{"formula": "SrHgO2", "sg": "R-3m, rhombohedral", "case": "neutral Sr monovacancy, 28 atoms per supercell", "xc": "DFT (PBEsol)", "average nearest-neighbor outward relaxation at the defect site [angstrom]": 0.349, "largest host-atom relaxation distance [angstrom]": 0.352}
{"formula": "SrIrZnO5", "sg": "C2/c, monoclinic", "case": "neutral Zn monovacancy, 32 atoms per supercell", "xc": "DFT (r2SCAN)", "average nearest-neighbor outward relaxation at the defect site [angstrom]": 0.073, "largest host-atom relaxation distance [angstrom]": 0.457}